With PBEsol, we obtain for amorphous Ta72C18N10 (melt-quenched) (remark: a learned potential made the glass) a shortest distance from N to the nearest N of 2.53 Å, a shortest distance from N to the nearest C of 2.51 Å, a shortest distance from N to the nearest Ta of 1.95 Å, a shortest distance from C to the nearest C of 2.59 Å, a shortest distance from C to the nearest Ta of 2.02 Å and a shortest distance from Ta to the nearest Ta of 2.55 Å.

With PBEsol, we obtain for the amorphous phase of Ti$_{60}$N$_{15}$O$_{25}$ (structure obtained by quenching the liquid) (remark: a learned potential made the glass) a shortest distance from N to the nearest N of 2.55 Å, a shortest distance from N to the nearest O of 2.41 Å, a shortest distance from N to the nearest Ti of 1.92 Å, a shortest distance from O to the nearest O of 2.39 Å, a shortest distance from O to the nearest Ti of 1.88 Å and a shortest distance from Ti to the nearest Ti of 2.51 Å.

With PBEsol, we obtain for randomly placed interstitial N atoms in TiAl (P4/mmm) (5.9 per 100 lattice sites) a shortest distance from N to the nearest N of 2.90 Å, a shortest distance from N to the nearest Al of 1.95 Å, a shortest distance from N to the nearest Ti of 2.02 Å, a shortest distance from Al to the nearest Al of 2.76 Å, a shortest distance from Al to the nearest Ti of 2.69 Å and a shortest distance from Ti to the nearest Ti of 2.76 Å.